DFT results

With r²SCAN, we obtain for Mg2AgGa3 in Fmmm an average QTAIM charge of Mg of 1.58 e, an average QTAIM charge of Ag of -1.11 e and an average QTAIM charge of Ga of -0.69 e. With r2SCAN+rVV10, we obtain for GaGeAt in Cmcm, no. 63 an average QTAIM charge of Ga of 0.51 e, an average QTAIM charge of Ge of -0.18 e and an average QTAIM charge of At of -0.33 e. Calculations on Ba2H2BrCl in P4mm, no. 99 with r²SCAN yield an average QTAIM charge of Ba of 1.52 e, an average QTAIM charge of H of -0.71 e, an average QTAIM charge of Br of -0.79 e and an average QTAIM charge of Cl of -0.83 e. Calculations on Ho5PdSb2 in Pnma, no. 62 with r2SCAN+rVV10 yield an average QTAIM charge of Ho of 1.27 e, an average QTAIM charge of Pd of -2.48 e and an average QTAIM charge of Sb of -1.94 e. Calculations on Cs2InVI6 in C2/m with r2SCAN+U+rVV10 yield an average QTAIM charge of Cs of 0.85 e, an average QTAIM charge of In of 0.72 e, an average QTAIM charge of V of 1.41 e and an average QTAIM charge of I of -0.64 e. Calculations on CuMnS2 in I-42d, no. 122 with r²SCAN yield an average QTAIM charge of Cu of 0.63 e, an average QTAIM charge of Mn of 1.25 e and an average QTAIM charge of S of -0.94 e. Calculations on La2RuGa2 in C2/m, no. 12 with r²SCAN yield an average QTAIM charge of La of 1.19 e, an average QTAIM charge of Ru of -1.03 e and an average QTAIM charge of Ga of -0.68 e. With r2SCAN+rVV10, we obtain for RbAg2Br3 in Cmcm, no. 63 an average QTAIM charge of Rb of 0.87 e, an average QTAIM charge of Ag of 0.42 e and an average QTAIM charge of Br of -0.57 e. With r²SCAN, we obtain for Y3NiAg in C2/m, no. 12 an average QTAIM charge of Y of 1.28 e, an average QTAIM charge of Ni of -2.14 e and an average QTAIM charge of Ag of -1.69 e. Calculations on Ca2Rh3IrSb4 in P-4m2, no. 115 with r²SCAN yield an average QTAIM charge of Ca of 1.45 e, an average QTAIM charge of Rh of -0.85 e, an average QTAIM charge of Ir of -0.96 e and an average QTAIM charge of Sb of 0.15 e. With r2SCAN+rVV10, we obtain for Fr2PdS2 in Immm, no. 71 an average QTAIM charge of Fr of 0.78 e, an average QTAIM charge of Pd of 0.22 e and an average QTAIM charge of S of -0.89 e. Calculations on Sc3RhZn3Ge2 in P-62m with r²SCAN yield an average QTAIM charge of Sc of 1.56 e, an average QTAIM charge of Rh of -1.44 e, an average QTAIM charge of Zn of -0.05 e and an average QTAIM charge of Ge of -1.53 e. Calculations on Hf3Zr3AlBi2 in P-62m, no. 189 with r²SCAN yield an average QTAIM charge of Hf of 0.68 e, an average QTAIM charge of Zr of 0.99 e, an average QTAIM charge of Al of -1.58 e and an average QTAIM charge of Bi of -1.72 e. With r²SCAN, we obtain for NiPd5 in Cmmm, no. 65 an average QTAIM charge of Ni of 0.40 e and an average QTAIM charge of Pd of -0.08 e. With r²SCAN, we obtain for Pd6Pt5In in Cmmm, no. 65 an average QTAIM charge of Pd of 0.03 e, an average QTAIM charge of Pt of -0.23 e and an average QTAIM charge of In of 1.00 e. With r²SCAN, we obtain for ScAu4Zn2Al in R-3m an average QTAIM charge of Sc of 1.68 e, an average QTAIM charge of Au of -1.13 e, an average QTAIM charge of Zn of 0.47 e and an average QTAIM charge of Al of 1.91 e.